First-principles data

crystal, system, method, remark, static dielectric constant perpendicular to c at fixed strain, "εzz (static, z ∥ c) at constant strain", "ε∞,⊥", optical dielectric constant along the c-axis
wz-ZnS with a cation-site Cd concentration of 33.3%, "σ = 0, single SQS configuration, Zn32Cd16S48", GGA-PBEsol, not checked against measurements, 9.06, 9.62, 6.09, 6.22
wurtzite ZnS with Mg on 50% of the cation sites, "stress-free, one quasi-random Zn24Mg24S48 cell", r²SCAN, not checked against measurements, 7.25, 7.74, 4.48, 4.57